Simulation summary

When Au2 Mg1 Mn1 O6 [C2/c, #15] is calculated with r2SCAN+U, the sizes of spin moments (with spin-orbit coupling, Mn) is 2.49 μB.

We ran DFT-HSE06 on KNa2CuF6 [P21/c] and found that its theoretical least direct gap is 4.41 eV.

When Na2 S4 W1 [I-42m, #121] is calculated with r2SCAN+rVV10, the volume is 25.5 Å³ per atom.

We ran DFT-r2SCAN on Pd2 Sr1 Ti1 [P4/mmm, #123] and found that its mean Bader basin volume (Sr) is 18.7 Å³, its mean Bader basin volume (Ti) is 10.5 Å³ and its mean Bader basin volume (Pd) is 25.4 Å³.

When Au1 La1 S1 Sn1 [R-3m, #166] is calculated with r2SCAN+rVV10, the nearest neighbours (Au–Sn) is 2.71 Å and the nearest neighbours (La–S) is 2.80 Å.

When La6 Pt2 Ru1 [P2<sub>1</sub>/c, #14] is calculated with DFT-r2SCAN, the mean Bader charge (La) is 0.98 e, the mean Bader charge (Ru) is -1.77 e and the mean Bader charge (Pt) is -2.06 e.

When Pd8 Y1 [I4/mmm, #139] is calculated with DFT-r2SCAN, the mean Bader basin volume (Y) is 12.7 Å³ and the mean Bader basin volume (Pd) is 16.3 Å³.

When CuAmOSe [P4/nmm] is calculated with DFT-r2SCAN, the quadrupole coupling size (O) is 0.284 MHz, the highest NQR line (O) is 0.085 MHz, the field gradient Vzz (Se) is -0.50 ×10²¹ V/m² and the field gradient's asymmetry (Se) is 0.00.

When Au6AlGe [I4/mmm] is calculated with DFT-r2SCAN, the volume is 17.6 Å³ per atom.

We ran DFT-r2SCAN on Ca1 O6 Te1 Zr1 [P312, #149] and found that its energy above hull is 49 meV/atom, its cohesive energy is 5.52 eV/atom, its density is 4.78 g/cm³ and its formation energy with spin-orbit coupling is -2.505 eV/atom.

We ran DFT-r2SCAN on Li5 Rh6 U1 [Cmmm, #65] and found that its mean Bader charge (Li) is 0.84 e, its mean Bader charge (U) is 1.10 e and its mean Bader charge (Rh) is -0.88 e.

We ran DFT-r2SCAN on B2 Rh5 Y2 Zn1 [P4/mbm, #127] and found that its nearest neighbours (Rh–B) is 2.22 Å, its nearest neighbours (Y–B) is 2.68 Å and its nearest neighbours (Rh–Zn) is 2.70 Å.

When Sb1 Sc2 Se1 [Pnma, #62] is calculated with DFT-r2SCAN, the permittivity at 633 nm (ε1) is 7.7 and the permittivity at 633 nm (ε2) is 7.8.

We ran DFT-r2SCAN on Bi4 Mg1 O8 [P1, #1] and found that its volume is 15.6 Å³ per atom.

When BaGeMoO6 [P312] is calculated with DFT-r2SCAN, the electron mass (in the ab plane) is 0.71 m_e and the electron mass (along c) is 3.9 m_e.

We ran DFT-r2SCAN on Au1 Pd5 Te1 [P4/mmm, #123] and found that its reflectance (450 nm) is 58 %, its reflectance (550 nm) is 59 %, its reflectance (633 nm) is 62 % and its reflectance (650 nm) is 62 %.

When Hf1 N2 Nb1 [Pbcm, #57] is calculated with DFT-r2SCAN, the mean Bader charge (Hf) is 2.00 e, the mean Bader charge (Nb) is 1.58 e and the mean Bader charge (N) is -1.79 e.

When GdI [R-3m] is calculated with r2SCAN+rVV10, the plasma frequency is 0.90 eV, the rms Fermi velocity is 2.48 ×10⁵ m/s, the resistivity times mean free path is 171 ×10⁻¹⁶ Ω m², the lowest plasma frequency is 0.59 eV, the highest plasma frequency is 1.02 eV and the resistivity times mean free path along best axis is 150 ×10⁻¹⁶ Ω m².

When Ba2 F10 V3 [C2/m, #12] is calculated with r2SCAN+U, the elastic constant (C44) is 30.5 GPa, the elastic constant (C55) is 22.7 GPa, the elastic constant (C66) is 29.6 GPa, the elastic constant (C15) is -1.4 GPa, the elastic constant (C25) is 1.3 GPa and the elastic constant (C35) is 8.8 GPa.

We ran r2SCAN+U on Mn2 O13 P4 [C222<sub>1</sub>, #20] and found that its mean Bader basin volume (Mn) is 8.3 Å³, its mean Bader basin volume (P) is 2.8 Å³ and its mean Bader basin volume (O) is 15.0 Å³.

We ran DFT-r2SCAN on AgPdSn2F11 [C2/m] and found that its nearest neighbours (Sn–F) is 1.92 Å, its nearest neighbours (Pd–F) is 2.17 Å and its nearest neighbours (Ag–F) is 2.32 Å.

We ran DFT-r2SCAN on Ge1 Pt12 Zn3 [P4/mmm, #123] and found that its elastic constant (C11) is 303 GPa, its elastic constant (C12) is 205 GPa, its elastic constant (C13) is 199 GPa, its elastic constant (C33) is 300 GPa, its elastic constant (C44) is 88.4 GPa and its elastic constant (C66) is 102 GPa.

We ran DFT-r2SCAN on Au1 Mg1 Zr1 [P-62m, #189] and found that its interband ε2 (0.5 eV) is 44, its interband ε2 (0.75 eV) is 38, its interband ε2 (1 eV) is 40, its interband ε2 (1.25 eV) is 36, its interband ε2 (1.5 eV) is 28 and its interband ε2 (2 eV) is 19.

When KTlNpCl6 [P-31c] is calculated with r2SCAN+U, the energy above hull is 21 meV/atom and the density is 3.65 g/cm³.